rutile magnesium fluoride, W_i by HSE06 (remark: a lower state may be missing; a charge may not be stable; a further charge may be stable; this method missed its lab check) -> lowest stable defect charge state -2 e